Simulation summary

La₂Os₂Ge₂C (C2/m, No. 12) was studied in r2SCAN, where its worst-axis ρ_0λ equals 39.4 ×10⁻¹⁶ Ω m².